Computed values

crystal	case	functional	bond length F-Si (at the defect, 64-site cell, one k-point) [Å]	mean distance from C to 2 Si neighbours (for the defect's C, 64-site cell, one k-point) [Å]
Si (elemental silicon)	C-F pair (C_i–F_i), charge 0, Cs symmetry	HSE06 at r2SCAN's lattice	1.651	1.814